At the DFT (r2SCAN) level, NaFeO3 (sodium iron oxide) (No. 148) shows a V/N of 10.9 Å^3/atom.